DFT results

## CCHCHCHC(ads) on N-precovered Ru(0001) with an N areal density of 3.9 × 10^14 cm⁻², slab area 1.02 × 10⁻¹⁴ cm² per cell
r2SCAN+rVV10//rev-vdW-DF2 results
remark: the same calculation in rev-vdW-DF2 missed its lab check on clean surfaces; the layer rearranges into a higher form than its reference, and a lower one may exist; the search may have missed a lower arrangement of the layer
formation energy referenced to gas-phase CH4 and H2: 5.38 eV
change in adsorption energy relative to the clean surface (positive = weaker binding): 1.11 eV

## TiCp adsorbed on N/Ti-terminated TiN(100)
rev-vdW-DF2 results
remark: this method missed its lab check
ΔE_f (vs. Ti(s), CH4(g), H2(g)): 5.22 eV

## CHC(ads) on (Co,Si)-terminated CoSi(100) with SiCl(ads) already present at 9.4 nm⁻², slab area 1.17 × 10⁻¹⁴ cm² per cell
optB88-vdW//rev-vdW-DF2 results
remark: the same calculation in rev-vdW-DF2 missed its lab check on clean surfaces; the layer rearranges into a higher form than its reference, and a lower one may exist
formation energy referenced to gas-phase CH4 and H2: 4.38 eV
change in adsorption energy relative to the clean surface (positive = weaker binding): 1.16 eV

## CH3CH2CH/NiSi2(111) (Si-terminated)
rev-vdW-DF2 results
remark: this method missed its lab check
formation energy referenced to gas-phase CH4 and H2: 2.22 eV

## CHCO adsorbed on Pt(111)
rev-vdW-DF2 results
remark: this method missed its lab check
formation energy E_f with respect to gaseous CH4, H2O and H2: 2.41 eV

## Cl on O's site in amorphous Ga-Zn oxide (Ga:Zn = 1:5), at an O site originally bonded to Ga at 1.84 Å, Zn at 1.96 Å, Zn at 2.06 Å, Zn at 2.15 Å, Fermi level at the conduction band minimum, against ½Cl2 and ½O2
HSE06 results
remark: a learned potential made the glass; not checked against measurements; one site in one model; the ion has left its site, so it's more like an interstitial near a neutral vacancy
charged-state formation energy (q = -1): 1.92 eV

## SiC surface species on an WSi2(112) slab (tetragonal, Si-terminated)
r2SCAN+rVV10//rev-vdW-DF2 results
remark: the same calculation in rev-vdW-DF2 missed its lab check; the surface itself rearranges
formation energy E_f with respect to gaseous CH4, SiH4 and H2: 1.51 eV

## interstitial N2 in low-density a-InGaZnO4 (5.53 g/cm³), E_F = E_CBM, with respect to N2(g), site bordering a void, geometry at charge 0: N2 molecule, both N atoms without metal bonds
HISS results
remark: a learned potential made the glass; not checked against measurements; without dispersion; one site in one model
charged-state formation energy (q = 0): 1.25 eV

## NiCp adsorbed on Ni/Si-terminated NiSi(010) (axes b < a < c)
r2SCAN+rVV10//rev-vdW-DF2 results
remark: the same calculation in rev-vdW-DF2 missed its lab check
ΔE_f (vs. Ni(s), CH4(g), H2(g)): 4.46 eV

## Al(CH3)3Br(ads) on Mo(321)
RPBE//rev-vdW-DF2 results
remark: the same calculation in rev-vdW-DF2 missed its lab check; some starts fell apart, so it may be short-lived
reaction energy to form it from solid aluminum and gaseous HBr, CH4 and H2: -0.02 eV

## a-In-Ga-Zn-O (In:Ga:Zn = 2:1:3) containing an F_i defect, fluoride bridging three Zn atoms when the charge is -1, Zn–F bonds 2.08 Å, 2.08 Å and 2.37 Å long, E_F at the conduction band bottom, F chemical potential taken from ½F2
DD-PBE0 results
remark: a learned potential made the glass; not checked against measurements; one site in one model
charged-state formation energy (q = -1): -3.10 eV

## O-vacancy defect near the Al2O3–4H-SiC(0001) interface, 0.5 Å into the amorphous Al2O3 from interface 2, the C face, (000-1), of 4H-SiC against Al2O3, at a site bonded to 1 Al + 1 C, Fermi level at the VBM of 4H-SiC, against O2 molecules
r²SCAN results
remark: one site in one model; includes a wider rearrangement of the stack; the carrier is trapped on other atoms nearby; not converged with the cell's size; not checked against measurements
ΔH_f (q = -1): 3.92 eV